Calculated properties

At the PBE level, NaCoO2 (Pmmn) (+1% uniaxial strain along [001]) shows a highest spin magnetic moment among all atomic sites of 1.597 Bohr magnetons, a strain energy of 0.471 meV atom⁻¹ and an applied uniaxial stress (σ > 0 for tension) of 1.573 GPa.